DFT results

r2SCAN+U run on potassium chromium fluoride KCrF₄ (#63) finished: me* = 1.40 m0
r2SCAN run on AgF₅Ge (#15) finished: mean atomic volume = 14.2 Å^3/atom
r2SCAN run on strontium rhodium silver nitride Sr₂RhAgN (#123) finished: zz component of the Ag electric-field-gradient tensor in its principal axis system = -3.53 ×10²¹ V/m², electric field gradient asymmetry η at the silver nucleus = 0.00, zz component of the N electric-field-gradient tensor in its principal axis system = -3.81 ×10²¹ V/m², electric field gradient asymmetry η at the nitrogen nucleus = 0.00, magnitude of the N quadrupole coupling constant = 1.88 MHz, highest ν_NQR(N) = 1.41 MHz
r2SCAN+rVV10 run on I₆TeTl₂ (#14) finished: me* = 0.90 m0
r2SCAN+U shifted to the HSE06 gap run on Co2(SeO3)F2 (Pnma) finished: long-wavelength index of refraction = 1.80, optical permittivity ε_opt = 3.25, index of refraction at 589 nm = 1.83, optical birefringence (λ → ∞) = 0.111, birefringence Δn at 589 nm = 0.120, Abbe number (νd) = 40
r2SCAN run on NiIr2Pt (Pmm2) finished: formation energy from the elements = 0.01 eV/atom
r2SCAN run on Ti4PN2S (P-6m2) finished: Ti 3d contribution to N(EF) in states per eV per Ti atom = 0.70, P 3p contribution to N(EF) in states per eV per P atom = 0.12, N 2p contribution to N(EF) in states per eV per N atom = 0.054, S 3p contribution to N(EF) in states per eV per S atom = 0.081
HSE06 run on CoMn2FeN4 (I-4) finished: theoretical single-spin-channel band gap = 2.08 eV
r2SCAN+rVV10 run on NiPS (#60) finished: theoretical direct band gap deformation potential ∂Eg,dir/∂ln V = 3.75 eV, bulk modulus = 51.9 GPa
r2SCAN+U run on Ca₃Cr₃O₁₆P₄ (#2) finished: mean Bader effective charge QB of Ca = 1.68 e, mean Bader effective charge QB of Cr = 1.51 e, mean Bader effective charge QB of P = 3.87 e, mean Bader effective charge QB of O = -1.57 e
r2SCAN+rVV10 run on C₁₈H₈N₄O₂ (#12) finished: electron effective mass mn* (density of states) = 3.0 m0, Nc at 300 K = 1.3e+20 cm^-3, energy distance from the lowest conduction band to the next = 0.48 eV, effective mass of a hole (m*h) = 2.2 m0, density of states effective mass of holes = 3.8 m0, effective density of states in the valence band at 300 K = 1.9e+20 cm^-3
r2SCAN+rVV10 run on C₉H₁₂ClN₃O₃Zn (#2) finished: zz component of the Zn electric-field-gradient tensor in its principal axis system = -2.89 ×10²¹ V/m², electric field gradient asymmetry η at the zinc nucleus = 0.82, magnitude of the Zn quadrupole coupling constant = 8.52 MHz, highest ν_NQR(Zn) = 2.32 MHz, zz component of the Cl electric-field-gradient tensor in its principal axis system = 9.04 ×10²¹ V/m², electric field gradient asymmetry η at the chlorine nucleus = 0.41
r2SCAN+rVV10 run on potassium sodium silver bromide KNaAgBr₃ (#11) finished: mean atomic volume = 29.1 Å^3/atom
r2SCAN+U+rVV10 run on MnV5I12 (C2/m) finished: magnetic moment at the Mn site = 4.64 μ_B
r2SCAN run on CaY4S7 (Cm) finished: first-order pressure coefficient of the electronic gap = -31.9 meV/GPa, theoretical dE_g/d ln V = 2.34 eV, theoretical direct band gap deformation potential ∂Eg,dir/∂ln V = 1.14 eV, bulk modulus = 73.1 GPa
r2SCAN+U run on silver iron neptunium oxide Ag₂FeNpO₆ (#12) finished: effective hole mass along a direction tilted 16° from the normal to the b–c plane = 2.7 m0, m* of holes at 16° from the c-axis = 3.4 m0, hole effective mass along the b axis = 3.7 m0